Simulation summary

## YRh2Sb2 in P4/nmm, no. 129
r2SCAN results
interband ε2 (3 eV): 11
interband ε2 (5 eV): 8.0

## Pb2MgIrO6 in P21/c
r2SCAN results
electrons per atom (filled shells, O 2p): 5.0
band centre from the Fermi level (filled shells, O 2p): -3.60 eV

## NiFe2S4 in Fd-3m, no. 227
r2SCAN results
energy of formation: -0.5 eV per atom

## CdIn4Sb4S in R3m, no. 160
r2SCAN+rVV10 results
interband ε2 (3 eV): 9.9
interband ε2 (5 eV): 9.3

## LaGaF in R-3m, no. 166
r2SCAN shifted to the HSE06 gap results
refractive index at 589 nm (across c): 4.50
refractive index at 589 nm (along c): 2.29

## Sr3Ir2In3 in Cmcm, no. 63
r2SCAN results
states at the Fermi level per eV per atom of its element (Sr 4d): 0.48
states at the Fermi level per eV per atom of its element (Ir 5d): 0.65
states at the Fermi level per eV per atom of its element (In 5s): 0.045
states at the Fermi level per eV per atom of its element (In 5p): 0.71

## Na3PaNp2S6 in C2/m, no. 12
r2SCAN results
electrons per atom (filled shells, Pa 6d): 2.4
electrons per atom (filled shells, Pa 5f): 1.9
band centre from the Fermi level (filled shells, Pa 5f): -1.44 eV
electrons per atom (filled shells, Np 6d): 2.0
electrons per atom (filled shells, Np 5f): 4.2
band centre from the Fermi level (filled shells, Np 5f): -1.37 eV

## Ag6ZnGa8 in R-3
r2SCAN results
resistivity times mean free path along worst axis: 21.0 ×10⁻¹⁶ Ω m²

## BaRhP in Cmce, no. 64
r2SCAN results
bulk modulus: 78 GPa

## Ca2CuRuO6 in P2_1/c, no. 14
r2SCAN+U results
electrons per atom (filled shells, Cu 3d): 9.0
band centre from the valence band top (filled shells, Cu 3d): -4.79 eV
electrons per atom (filled shells, Ru 4d): 5.5
band centre from the valence band top (filled shells, Ru 4d): -4.68 eV
electrons per atom (filled shells, O 2p): 5.0
band centre from the valence band top (filled shells, O 2p): -3.02 eV

## NaMgInCl6 in P-31c, no. 163
r2SCAN+rVV10 results
electron mass (in the ab plane): 0.78 m_e
electron mass (along c): 1.1 m_e

## CuAu3Ga2 in Pmmn, no. 59
r2SCAN results
nearest neighbours (Au–Ga): 2.56 Å
nearest neighbours (Cu–Au): 2.65 Å